Calculated properties

We ran HSE06 on the (10-10) surface of rhombohedral lanthanum gold sulfide LaAuS2 in R-3m, no. 166 (7.7-Å-thick slab) and found that its surface formation energy is 0.69 J/m².

We ran HSE06 on the (1 0 0) surface of monoclinic Pt-Au-Cu compound Pt3Au2Cu4 in C2/m, no. 12 (8.0-Å-thick slab) (remark: doubtful: it includes the strain energy of another functional's geometry) and found that its surface formation energy is 1.58 J/m².

We ran r²SCAN on the (11-20) surface of Rb4KH5 in R-3m (8.3 Å film) and found that its surface formation energy is 0.28 J/m².

When the (100) surface of NbFe4B2 in Cmmm (5.0 Å film) is calculated with MACE-MPA-0 (machine-learned potential), the surface formation energy is 2.68 J/m².

We ran PBEsol on the (1 1 0) surface of orthorhombic Ge3C2 in Imm2, no. 44 (8.1-Å-thick slab) and found that its surface formation energy is 1.77 J/m².

We ran N12 on the (11-20) surface of rhombohedral Ir-Rh-Ni-Al compound IrRh2Ni2Al5 in R3m, no. 160 (6.2-Å-thick slab) (remark: doubtful: it includes the strain energy of another functional's geometry) and found that its surface formation energy is 2.00 J/m².

We ran r²SCAN on the (100) surface of NbPt in Pmma (9.2 Å film) and found that its surface formation energy is 2.27 J/m².

We ran PET-OMAD-S (machine-learned potential) on the (1 0 0) surface of orthorhombic calcium palladium zinc germanide CaPdZn2Ge in Imm2, no. 44 (8.3-Å-thick slab) and found that its surface formation energy is 1.01 J/m².

When the (101) surface of Mg5LaAg4 in P4/mmm (9.7 Å film) is calculated with r2SCAN+D3(BJ)+SOC (remark: doubtful: it includes the strain energy of another functional's geometry), the surface formation energy is 1.23 J/m².

We ran r²SCAN on the (100) surface of V5Al2 in C2/m (4.6 Å film) and found that its surface formation energy is 2.52 J/m².

We ran r2SCAN+SOC on the (10-10) surface of rhombohedral scandium hafnium phosphide ScHfP2 in R-3m, no. 166 (6.4-Å-thick slab) (remark: doubtful: it includes the strain energy of another functional's geometry) and found that its surface formation energy is 2.15 J/m².

We ran vdW-DF2 on the (100) surface of In2GaAs2Sb in I-4m2 (6.4 Å film) (remark: doubtful: it includes the strain energy of another functional's geometry) and found that its surface formation energy is 0.41 J/m².